Calculated properties

According to PBEsol (partly with r²SCAN force constants) + T-matrix and Boltzmann transport, an Ag substitutional on Si in 3C-SiC (neutral, 3 unpaired electrons, 1e20 defects/cm³) (remark: the same calculation in r2SCAN missed its lab check; leaves out scattering by the defect's spin or reorientation; from a small supercell, whose images affect the defect strongly) has a mean phonon-defect scattering rate from the force-constant change alone (2 THz) of 0.13 ns⁻¹, a mean phonon-defect scattering rate from the force-constant change alone (3 THz) of 0.77 ns⁻¹, a mean phonon-defect scattering rate from the force-constant change alone (4 THz) of 3.2 ns⁻¹, a mean phonon-defect scattering rate from the force-constant change alone (6 THz) of 87 ns⁻¹, a mean phonon-defect scattering rate from the force-constant change alone (8 THz) of 110 ns⁻¹ and a mean phonon-defect scattering rate from the force-constant change alone (12 THz) of 87 ns⁻¹.